Si₂₈B₂₄N₅₄C₈H₁₀ model of amorphous SiBCN with 8 at.% hydrogen, reaction B-N + NH3 → B-NH2 + H-N of one molecule with one B-N bond, at one 1.45 Å bond picked as typical, with the attacked B bonded to 2 N and 1 C, and the leaving N to 1 B and 2 Si at angles of 104° and 116° to the bond, with the molecule beside it, before it reacts | r2SCAN+rVV10 (remark: the glass is a bond-switching model; other bonds change too) | Bader charge on B at the site of attack: 2.12 e | QTAIM charge of the leaving N atom: -2.31 e | net Bader charge on the reacting molecule's N: -1.42 e | QTAIM charge of the transferred H atom: 0.48 e
BPSG (Si₂₈B₆P₄O₇₅ model, Si:B:P = 14:3:2), reaction B-O + H2 → B-H + H-O of one molecule with one B-O bond, at one 1.35 Å bond picked for a low transition state, with the attacked B bonded to 3 O, and the leaving O to 1 B and 1 Si at an angle of 134° to the bond, before the molecule comes | r2SCAN+rVV10 (remark: the glass is a bond-switching model) | Bader charge on B at the site of attack: 2.44 e | QTAIM charge of the leaving O atom: -1.61 e
B-doped silica glass with B/Si = 4/15 (simulated as Si₃₀B₈O₇₂), reaction B-O + NH3 → B-NH2 + H-O of one molecule with one B-O bond, at one 1.36 Å bond picked as typical, with the attacked B bonded to 3 O, and the leaving O to 1 B and 1 Si at an angle of 143° to the bond, at the transition state | r2SCAN+rVV10 (remark: the glass is a bond-switching model) | Bader charge on B at the site of attack: 2.40 e | QTAIM charge of the leaving O atom: -1.50 e | net Bader charge on the reacting molecule's N: -1.57 e | QTAIM charge of the transferred H atom: 0.60 e